DFT results

W4VRu (P4/mmm, no. 123) was studied in DFT-HSE06, where its DOS near E_F (about ±0.2 eV) equals 0.571 states/eV per atom.
Within DFT-r2SCAN, ordered Na3GaAs1.5P0.5 (Cm, no. 8) is found to have a lowest optical phonon frequency at Γ (imaginary shown as negative) of 43.51 cm^-1, a one-third of the trace of the high-frequency dielectric tensor of 7.271 and a n_avg (long-wavelength limit, mean over directions) of 2.696.
MgZn5S4Se2 (P3m1) (-1% biaxial strain in the (0001) plane) was studied in PBEsol+D3(BJ), where its strain energy E_s equals 1.796 meV/atom and its average of the two in-plane principal stresses (tension taken as positive) equals -1.343 GPa.
In the lab, unstrained BaTiO3 (P4mm) shows an electronic permittivity of 5.76 (approximate, square of visible refractive index 2.4). Within LDA+U, orthorhombic barium titanium oxide (strained +4.5% in shear between [010] and [001]) (remark: doubtful: the cell may not be fully relaxed) is found to have a one-third of the trace of the high-frequency dielectric tensor of 5.539.